Relaxed structures from a DFT study of a free-standing (112) film of 8 cation layers cut from tetragonal (P42/nmc) HfO2; indexed on a 3.6 × 3.6 × 5.2 Å cell, with 1 × (O replaced by NH) on each face per 36 Å² cell

They can include metastable forms, forms that only their symmetry keeps from distorting, and reference structures, such as a clean host or a free molecule. Many lattices were held, and may come from another functional. Learned potentials proposed many of the starting structures, and made any amorphous part.

A film (2 H, 16 Hf, 2 N and 30 O atoms), relaxed in r2SCAN+rVV10:
50
Lattice="5.0421 0 0 0 7.2123 0 0 0 28.3" pbc="T T F"
H 0.858 2.017 6.981
O 1.825 2.015 7.067
O 3.979 5.754 7.574
O 4.066 2.158 7.937
O 1.603 5.825 7.881
Hf 2.799 0.317 8.032
Hf 2.86 3.997 8.023
O 1.361 3.7 9.34
Hf 0.188 5.711 9.312
O 1.485 0.681 9.566
O 3.999 0.164 9.659
N 3.886 4.16 9.748
Hf 4.972 2.217 9.789
O 1.117 5.679 11.164
O 3.594 2.074 11.27
Hf 2.519 4.034 11.39
Hf 2.44 0.383 11.487
O 1.113 2.405 11.592
O 3.505 5.917 11.809
O 1.126 0.285 13.047
O 3.738 3.83 13.075
Hf 4.983 5.826 13.176
Hf 5.017 2.232 13.321
O 3.672 0.66 13.395
O 1.229 4.239 13.398
O 1.29 2.108 14.901
O 3.888 5.686 14.904
Hf 2.544 4.114 14.978
Hf 2.578 0.52 15.125
O 3.823 2.516 15.224
O 1.393 6.062 15.252
O 4.056 0.429 16.49
O 1.407 3.941 16.707
Hf 0.079 5.963 16.813
Hf 0.001 2.313 16.909
O 3.969 4.272 17.03
O 1.403 0.668 17.136
Hf 2.59 4.13 18.511
N 3.677 2.187 18.552
O 3.564 6.183 18.641
O 1.036 5.666 18.734
Hf 2.333 0.636 18.988
O 1.159 2.647 18.96
Hf 4.703 2.35 20.277
Hf 4.764 6.029 20.268
O 0.918 0.522 20.419
O 3.497 4.189 20.362
O 3.583 0.592 20.726
O 0.695 4.332 21.233
H 1.662 4.33 21.319

A film (2 H, 16 Hf, 2 N and 30 O atoms), relaxed in r2SCAN+rVV10:
50
Lattice="5.0421 0 0 0 7.2123 0 0 0 29.6" pbc="T T F"
H 1.145 0.647 6.992
O 1.832 1.078 7.506
O 4.006 5.8 8.672
Hf 2.758 0.218 9.048
O 1.578 5.783 9.007
O 3.704 2.161 9.104
Hf 2.856 4.089 9.146
O 1.104 3.551 9.928
Hf 0.174 5.718 10.444
O 1.415 0.596 10.643
Hf 4.97 2.156 10.756
O 3.952 0.144 10.856
N 3.731 4.257 10.9
O 1.023 5.32 12.273
O 3.777 2.174 12.413
O 1.258 2.475 12.503
Hf 2.536 0.523 12.561
Hf 2.641 4.059 12.686
O 3.393 5.998 13.169
O 0.772 0.294 13.642
Hf 0.056 2.197 14.202
Hf 0.11 5.697 14.258
O 3.875 3.889 14.404
O 3.277 1.105 14.521
O 1.341 4.023 14.547
O 3.9 6.03 15.938
O 0.809 1.649 16.001
O 1.365 6.17 16.041
Hf 2.617 4.34 16.208
Hf 2.633 0.606 16.369
O 3.348 2.55 16.81
O 0.815 4.038 17.295
Hf 0.091 5.989 17.725
Hf 0.122 2.215 17.896
O 3.897 0.435 18.061
O 3.319 4.924 18.125
O 1.369 0.517 18.214
O 3.892 2.594 19.55
O 0.809 5.45 19.589
O 1.349 2.666 19.672
Hf 2.642 0.909 19.994
Hf 2.608 4.346 19.979
O 3.339 6.287 20.418
O 0.956 0.573 21.23
Hf 0.03 2.552 21.309
Hf 0.1 5.922 21.344
O 3.91 4.217 21.528
O 3.517 1.418 21.762
N 1.308 4.295 21.959
H 2.087 4.266 22.608

A film (2 H, 16 Hf, 2 N and 30 O atoms), relaxed in r2SCAN+rVV10:
50
Lattice="5.0421 0 0 0 7.2123 0 0 0 29.2" pbc="T T F"
H 4.16 5.315 6.983
O 3.196 5.334 7.072
O 1.541 1.728 7.834
O 4.034 2.612 7.963
Hf 2.41 3.682 8.196
O 1.064 5.444 8.18
Hf 2.294 7.1 8.22
O 4.094 7.129 8.994
Hf 5.038 1.76 9.434
O 3.46 4.453 9.803
O 1.104 3.488 9.886
Hf 0.178 5.583 10.036
N 1.398 0.18 10.059
O 3.624 1.89 10.937
Hf 2.629 3.699 11.539
O 3.992 6.21 11.713
Hf 2.461 0.363 11.849
O 1.378 5.338 11.769
O 1.453 2.219 12.299
O 4.048 3.796 12.958
Hf 5.021 5.709 13.426
O 1.344 0.023 13.631
O 3.816 0.827 13.638
Hf 0.17 2.313 13.877
O 1.159 4.216 14.259
O 3.674 5.73 14.932
Hf 2.689 0.418 15.324
O 1.308 1.92 15.563
O 3.879 2.722 15.574
Hf 2.498 4.234 15.772
O 1.523 6.15 16.238
O 3.978 0.516 16.898
Hf 4.986 2.371 17.353
O 3.892 4.622 17.431
O 1.466 3.746 17.489
Hf 0.11 6.248 17.663
O 1.11 0.847 18.258
N 3.919 2.56 19.139
Hf 2.699 4.37 19.163
O 3.627 6.467 19.32
O 0.938 5.497 19.403
Hf 2.518 0.98 19.767
O 1.571 2.823 20.204
Hf 4.814 2.854 20.981
O 3.583 4.509 21.02
Hf 4.93 6.271 21.007
O 1.513 0.126 21.237
O 4.062 1.015 21.368
O 0.674 4.615 22.131
H 1.638 4.634 22.217

A film (2 H, 16 Hf, 2 N and 30 O atoms), relaxed in r2SCAN+rVV10:
50
Lattice="5.0421 0 0 0 7.2123 0 0 0 29.8" pbc="T T F"
H 0.895 1.703 7.013
O 1.859 1.722 7.101
O 3.513 5.322 7.863
O 1.02 6.211 7.996
Hf 2.646 0.066 8.224
O 3.992 1.828 8.212
Hf 2.761 3.483 8.251
O 0.962 3.515 9.027
Hf 0.015 5.356 9.466
O 1.597 0.841 9.83
O 3.948 7.082 9.912
Hf 4.877 1.968 10.068
N 3.656 3.777 10.094
O 1.422 5.493 10.977
Hf 2.427 0.087 11.568
O 1.065 2.594 11.742
O 3.686 1.711 11.801
Hf 2.588 3.965 11.882
O 3.602 5.82 12.336
O 1.02 0.199 13.001
Hf 0.032 2.108 13.46
O 3.688 3.604 13.656
O 1.228 4.418 13.665
Hf 4.901 5.922 13.903
O 3.902 0.605 14.31
O 1.353 2.148 14.99
Hf 2.369 4.039 15.366
O 3.815 5.472 15.597
O 1.217 6.309 15.588
Hf 2.535 0.664 15.798
O 3.514 2.548 16.304
O 1.097 4.149 16.944
Hf 0.053 5.981 17.361
O 3.55 0.098 17.481
O 1.108 0.964 17.479
Hf 4.96 2.686 17.726
O 3.964 4.472 18.305
O 1.146 6.131 19.112
Hf 2.386 0.791 19.163
O 1.44 2.86 19.334
O 4.084 1.922 19.421
Hf 2.514 4.564 19.866
O 3.488 6.432 20.133
O 1.404 0.842 20.883
Hf 0.069 2.604 21.124
Hf 0.125 6.547 21.16
O 3.529 3.759 21.309
O 0.974 4.683 21.361
N 4.478 0.982 22.288
H 3.592 1.051 22.787
